Computed values

formula; system; method; remark; ETS − EIS, with the adsorbed reactant as initial state [eV]; reverse activation barrier from the separately adsorbed products [eV]; coverage-induced shift of the transition-state energy from its clean-surface value, both relative to the gas phase [eV]
loss of one H atom from adsorbed CHC to the Ru(0001) surface, leaving C2* and H*, at an oxygen precoverage of 3.9 atoms per nm²; 1.02 nm² cell; r2SCAN+rVV10//rev-vdW-DF2; "the same calculation in rev-vdW-DF2 missed its lab check on clean surfaces' barriers; the layer rearranges into a higher form than its reference, and a lower one may exist"; 1.47; 0.75; 0.91